Calculated properties

Q: What does r2SCAN-D4//ωB97X-D3(BJ) give for the gas-phase ion-pair formation e⁻ + Te(tBu)F → Te(tBu)⁺ + F⁻ + e⁻ (remark: not checked against measurements)?
A: The thermochemical threshold E_th(0 K) is 8.20 eV.

Q: What does r2SCAN-D4//ωB97X-D3(BJ) give for the gas-phase dissociative electron attachment e⁻ + PhNHMe → C7H8N⁻ (SMILES C[N]c1ccccc1) + H (parent molecule: N-methylaniline) (remark: not checked against measurements)?
A: The thermochemical threshold E_th(0 K) is 2.10 eV.

Task: estimate the ωB97M-V//ωB97X-D3(BJ) result for the gas-phase EI fragmentation pathway BH(NH₂)₂ + e⁻ → B(NH₂)₂ + H⁺ + 2e⁻ (remark: not checked against measurements).
Answer: thermochemical threshold E_th(0 K) 18.07 eV

Task: estimate the PBE0-D3(BJ)//ωB97X-D3(BJ) result for the formation of rearranged Mo(O₂CH)₂⁻ and neutral O₂CH by DEA to gaseous Mo(O₂CH)₃ (remark: not checked against measurements; a ground state's spin is unsure).
Answer: thermochemical threshold E_th(0 K) 3.22 eV

Q: What does ωB97M-V//ωB97X-D3(BJ) give for gas-phase negative ion formation via e⁻ + RhS₂ → RhS + S⁻ (remark: not checked against measurements; unsure, as CCSD(T) disagrees; a ground state's spin is unsure; a species has a lower, rearranged form)?
A: The thermochemical threshold E_th(0 K) is 0.74 eV.

Task: estimate the ωB97M-V//ωB97X-D3(BJ) result for the gas-phase dissociative electron attachment e⁻ + GeH2(NMe3) → GeH2⁻ + NMe3 (remark: not checked against measurements).
Answer: thermochemical threshold E_th(0 K) 0.14 eV

Task: estimate the r2SCAN-D4//ωB97X-D3(BJ) result for dissociative electron capture by gaseous SnF(NH₂)₂ to give Sn(NH₂)₂⁻ and atomic fluorine (remark: not checked against measurements).
Answer: thermochemical threshold E_th(0 K) 3.17 eV

Q: What does ωB97M-V//ωB97X-D3(BJ) give for the gas-phase dissociative ionization e⁻ + CuCp(PMe3) → CuCp⁺ + PMe3 + 2 e⁻ (remark: not checked against measurements)?
A: The thermochemical threshold E_th(0 K) is 9.64 eV.

Task: estimate the ωB97M-V//ωB97X-D3(BJ) result for the gas-phase dissociative ionization e⁻ + SnCp → Sn⁺ + Cp + 2 e⁻ (remark: not checked against measurements).
Answer: thermochemical threshold E_th(0 K) 9.36 eV

Task: estimate the PBE0-D3(BJ)//ωB97X-D3(BJ) result for the SiHF⁺ + H + 2e⁻ channel in electron ionization of gaseous SiH₂F (remark: not checked against measurements).
Answer: thermochemical threshold E_th(0 K) 11.88 eV

Task: estimate the ωB97M-V//ωB97X-D3(BJ) result for electron-impact ion-pair formation of S⁺ and O⁻ from gas-phase SO (remark: not checked against measurements).
Answer: thermochemical threshold E_th(0 K) 14.32 eV

Task: estimate the PBE0-D3(BJ)//ωB97X-D3(BJ) result for the gas-phase dissociative electron attachment e⁻ + Ir(PMe3) → Ir⁻ + PMe3 (remark: not checked against measurements).
Answer: thermochemical threshold E_th(0 K) 1.32 eV

Task: estimate the ωB97M-V//ωB97X-D3(BJ) result for the gas-phase dissociative electron attachment e⁻ + RuCpCl(CO) → RuCpCl⁻ + CO (remark: not checked against measurements; far from the other functionals; a ground state's spin is unsure).
Answer: thermochemical threshold E_th(0 K) 0.47 eV

Q: What does CCSD(T)//ωB97X-D3(BJ) give for the electron-impact fragmentation of Si₂H₅Cl gas into the cation SiH₃SiHCl⁺ and the atomic anion H⁻ (parent molecule: chlorodisilane) (remark: not checked against measurements)?
A: The thermochemical threshold E_th(0 K) is 10.42 eV.

Q: What does CCSD(T)//ωB97X-D3(BJ) give for the gas-phase ion-pair formation e⁻ + BCl2(NMe3) → BCl(NMe3)⁺ + Cl⁻ + e⁻ (remark: not checked against measurements)?
A: The thermochemical threshold E_th(0 K) is 6.84 eV.

Task: estimate the ωB97M-V//ωB97X-D3(BJ) result for the gas-phase ion-pair formation e⁻ + SiMe3(SH) → SiMe2(SH)⁺ + CH3⁻ + e⁻ (remark: not checked against measurements).
Answer: thermochemical threshold E_th(0 K) 10.05 eV

Task: estimate the CCSD(T)//ωB97X-D3(BJ) result for the gas-phase dissociative ionization e⁻ + i-C4H10 → tBu⁺ + H + 2 e⁻ (parent molecule: isobutane).
Answer: thermochemical threshold E_th(0 K) 10.90 eV

Q: What does PBE0-D3(BJ)//ωB97X-D3(BJ) give for the gas-phase dissociative ionization e⁻ + Mo(MeCp)(CO)2(NO) → Mo(MeCp)(CO)(NO) + CO⁺ + 2 e⁻ (remark: not checked against measurements)?
A: The thermochemical threshold E_th(0 K) is 16.31 eV.

Task: estimate the B2GP-PLYP-D3(BJ)//ωB97X-D3(BJ) result for AlCl₃⁻ formation from gaseous AlCl₃(C₂H₄) by electron-induced dipolar dissociation with loss of C₂H₄⁺ (remark: not checked against measurements).
Answer: thermochemical threshold E_th(0 K) 9.50 eV

Q: What does r2SCAN-D4//ωB97X-D3(BJ) give for the gas-phase dissociative electron attachment e⁻ + SiMe3(NEt2) → SiMe2(NEt2) + CH3⁻ (remark: not checked against measurements)?
A: The thermochemical threshold E_th(0 K) is 3.65 eV.

Task: estimate the ωB97M-V//ωB97X-D3(BJ) result for dissociative electron ionisation of an isolated FeCl₂(CO)₃ molecule into FeCl₂(CO)₂⁺, neutral CO and 2 outgoing electrons (remark: not checked against measurements; a ground state's spin is unsure).
Answer: thermochemical threshold E_th(0 K) 9.33 eV

Q: What does CCSD(T)//ωB97X-D3(BJ) give for the C₂H₄⁺ + Co⁻ ion-pair channel in gas-phase electron–Co(C₂H₄) collisions (remark: not checked against measurements; a ground state's spin is unsure)?
A: The thermochemical threshold E_th(0 K) is 10.40 eV.

Q: What does r2SCAN-D4//ωB97X-D3(BJ) give for the gas-phase ion-pair formation e⁻ + In(OH2) → In⁻ + H2O⁺ + e⁻ (remark: not checked against measurements; an atom's spin-orbit lowering may be too small)?
A: The thermochemical threshold E_th(0 K) is 12.07 eV.

Q: What does r2SCAN-D4//ωB97X-D3(BJ) give for the gas-phase dissociative ionization e⁻ + HfF2Cl2 → HfF2Cl + Cl⁺ + 2 e⁻ (remark: not checked against measurements)?
A: The thermochemical threshold E_th(0 K) is 18.31 eV.

Task: estimate the ωB97M-V//ωB97X-D3(BJ) result for the gas-phase ion-pair formation e⁻ + Co(allyl) → Co⁺ + allyl⁻ + e⁻ (remark: not checked against measurements; unsure, as CCSD(T) disagrees).
Answer: thermochemical threshold E_th(0 K) 8.73 eV

Task: estimate the ωB97M-V//ωB97X-D3(BJ) result for TeCl⁻ formation from gaseous Te(CF₃)Cl by electron-induced dipolar dissociation with loss of CF₃⁺ (remark: not checked against measurements).
Answer: thermochemical threshold E_th(0 K) 8.70 eV

Q: What does ωB97M-V//ωB97X-D3(BJ) give for the gas-phase dissociative ionization e⁻ + InCl2(OEt) → InCl(OEt) + Cl⁺ + 2 e⁻ (remark: not checked against measurements)?
A: The thermochemical threshold E_th(0 K) is 16.73 eV.

Q: What does r2SCAN-D4//ωB97X-D3(BJ) give for dissociative electron capture by gaseous IrClBr to give IrBr⁻ and atomic chlorine (remark: not checked against measurements; a ground state's spin is unsure)?
A: The thermochemical threshold E_th(0 K) is 2.14 eV.

Q: What does CCSD(T)//ωB97X-D3(BJ) give for the gas-phase reaction of Zr(SH) with a free electron to produce Zr and the SH⁻ anion (remark: not checked against measurements; a ground state's spin is unsure; an atom's spin-orbit lowering may be too small; the neutral has a lower form)?
A: The thermochemical threshold E_th(0 K) is 1.06 eV.

Q: What does ωB97M-V//ωB97X-D3(BJ) give for the gas-phase dissociative ionization e⁻ + N2H → NH + N⁺ + 2 e⁻ (parent molecule: diazenyl radical) (remark: not checked against measurements; the neutral has a lower form)?
A: The thermochemical threshold E_th(0 K) is 20.59 eV.

Q: What does B2GP-PLYP-D3(BJ)//ωB97X-D3(BJ) give for dissociative electron capture by gaseous GaHCl₂ to give GaHCl⁻ and atomic chlorine (remark: not checked against measurements)?
A: The thermochemical threshold E_th(0 K) is 2.42 eV.

Q: What does B2GP-PLYP-D3(BJ)//ωB97X-D3(BJ) give for the GeCl₂Br⁺ + Cl + 2e⁻ channel in electron ionization of gaseous GeCl₃Br (remark: not checked against measurements)?
A: The thermochemical threshold E_th(0 K) is 12.03 eV.